Computed values

Q: What does DFT-PBE give for rhombohedral PtCs₂Cl₃I₃(112̄0) surface in R3m (8.0 Å thick film)?
A: The surface energy γ is 0.1 J m-2.

Q: What does DFT-PBE give for the (010) surface of FeCoB2 in Pmc21 (3.9 Å film)?
A: The surface energy γ is 2.8 J m-2.

Q: What does PBEsol+D3 give for trigonal Al₂InP₂As(112̄0) surface in P3m1 (10.0 Å thick film) (remark: doubtful: it includes the strain energy of another functional's geometry)?
A: The surface energy γ is 0.9 J m-2.

Q: What does DFT-PBEsol give for trigonal Cd₄As₂S(112̄0) surface in P3m1 (8.9 Å thick film)?
A: The surface energy γ is 0.2 J m-2.

Task: estimate the MACE-MPA-0 (machine-learned potential) result for ilmenite-type magnesium metasilicate(0001) surface (9.2 Å thick film).
Answer: surface energy γ 1.0 J m-2

Task: estimate the DFT-r2SCAN result for a (0 1 0) slab of orthorhombic TiNbSi₄ (titanium niobium silicide) in Amm2 (7.0 Å thick film).
Answer: surface energy γ 1.9 J m-2

Task: estimate the DFT-PBEsol result for the (11-20) surface of NbMoN2 in P-6m2 (8.7 Å film).
Answer: surface energy γ 2.5 J m-2

Q: What does EAM (force field) give for MoSi2-type Al₂Fe(1 0 1) surface in I4/mmm (14.0 Å thick film)?
A: The surface energy γ is 1.4 J m-2.

Task: estimate the DFT-PBEsol result for the (0001) surface of ilmenite TiFeO3 in R-3 (9.2 Å film).
Answer: surface energy γ 0.9 J m-2

Task: estimate the DFT-PBE result for the (10-10) surface of PdAuSn2 in P-3m1 (3.7 Å film).
Answer: surface energy γ 0.6 J m-2

Q: What does SevenNet-l3i5 (machine-learned potential) give for rhombohedral AlGa₄P₄As(112̄0) surface in R3m (7.8 Å thick film)?
A: The surface energy γ is 0.7 J m-2.

Task: estimate the DFT-PBEsol result for rhombohedral TaSiC₂(112̄0) surface in R3m (4.8 Å thick film).
Answer: surface energy γ 2.1 J m-2

As measured, SiO2 (quartz, P3121) has a mean surface energy of 0.78 J/m² (powder).
Q: What does PBEsol+D3(BJ) give for a (0001) slab of low quartz (silica) (12.7 Å thick film) (remark: doubtful: it includes the strain energy of another functional's geometry)?
A: The surface energy γ is 2.4 J m-2.

Task: estimate the DFT-PBEsol result for trigonal intermetallic TaNb₃Mo₂(112̄0) surface in P3̄m1 (6.8 Å thick film).
Answer: surface energy γ 2.7 J m-2

Q: What does PET-OMat-S (machine-learned potential) give for B3 aluminum arsenide(1 1 0) surface (10.1 Å thick film)?
A: The surface energy γ is 0.7 J m-2.

Task: estimate the LDA (VWN) result for orthorhombic indium(I) iodide(0 1 0) surface in Cmcm (18.6 Å thick film) (remark: doubtful: it includes the strain energy of another functional's geometry).
Answer: surface energy γ 0.2 J m-2